Calculated properties

With PBEsol, we obtain for a neutral silicon vacancy in SnSiC₂ in P4̄m2, no. 115 (32-atom supercell) a net magnetic moment of the simulation cell (spin only) of 2 Bohr magnetons and a largest atomic spin magnetic moment of 0.225 Bohr magnetons.
Calculations on a neutral Al-on-Ta antisite in double perovskite Sr2AlTaO6 in Fm-3m (40-atom cell) with PBEsol (remark: doubtful: the moment doesn't fit the electron count, so bands are partly filled on this k-mesh) yield a net magnetic moment of the simulation cell (spin only) of 1.332 Bohr magnetons and a largest atomic spin magnetic moment of 0.118 Bohr magnetons.